1. FeRh$_6$Al$_5$ (Cmmm, No. 65): r²SCAN mean Bader basin volume (Fe) 10.0 Å³, mean Bader basin volume (Rh) 20.6 Å³, mean Bader basin volume (Al) 5.1 Å³
2. CsClF$_6$ (R$\bar{3}$m, No. 166): r2SCAN + spin-orbit coupling valence spin splitting 0.00 meV, valence spin splitting coefficient α 0.00 eV Å, conduction spin splitting 0.00 meV, conduction spin splitting coefficient α 0.00 eV Å
3. Ba$_5$PtSe$_4$ (I4/mmm, No. 139): r2SCAN+rVV10 mean Bader charge (Ba) 1.41 e, mean Bader charge (Pt) -1.34 e, mean Bader charge (Se) -1.43 e
4. SrCa$_2$Mg$_2$ (P4/mbm, No. 127): r²SCAN states at the Fermi level per eV per atom of its element (Sr 4d) 1.15, states at the Fermi level per eV per atom of its element (Ca 3d) 0.91